First-principles data

Calculations on a layer of atomic N on the Si-terminated TaSi2(10-12) surface (9.8 N atoms/nm²) with r2SCAN+rVV10 on rescaled rev-vdW-DF2 geometries (remark: the same calculation in rev-vdW-DF2 missed its lab check on pure metals; the layer reconstructs the surface, and other reconstructions may be lower) yield a per-N average adsorption energy relative to gaseous NH₃ minus 3/2 gaseous H₂, negative if exothermic of -0.06 eV.

Calculations on an N-atom adlayer on Al₃Ti(110) (Al-terminated) (10.0 N atoms/nm²) with rev-vdW-DF2 (remark: this method missed its lab check on pure metals; the layer reconstructs the surface, and other reconstructions may be lower; metastable, as a structure with a displaced host atom lies over 1 eV lower) yield a per-N average adsorption energy relative to gaseous NH₃ minus 3/2 gaseous H₂, negative if exothermic of -0.40 eV.

Calculations on a layer of atomic N on the Ni/Si-terminated NiSi(010) surface (axes b < a < c, 10.4 N atoms/nm²) with r2SCAN+rVV10 on rescaled rev-vdW-DF2 geometries (remark: the same calculation in rev-vdW-DF2 missed its lab check on pure metals) yield a per-N average adsorption energy relative to gaseous NH₃ minus 3/2 gaseous H₂, negative if exothermic of 0.18 eV.

Calculations on a layer of atomic N on the stepped Ru(10-15) surface (4.9 N atoms/nm²) with RPBE on rescaled rev-vdW-DF2 geometries (remark: the same calculation in rev-vdW-DF2 missed its lab check on pure metals) yield a per-N average adsorption energy relative to gaseous NH₃ minus 3/2 gaseous H₂, negative if exothermic of 0.25 eV.